Simulation summary

WOCl₃ [#136]
functional: rev-vdW-DF2
remark: has imaginary modes
d_min(Cl-Cl): 3.179 Å
closest Cl-O contact: 3.023 Å
closest Cl-W contact: 2.315 Å
d_min(O-O): 2.751 Å
closest O-W contact: 1.887 Å
d_min(W-W): 2.994 Å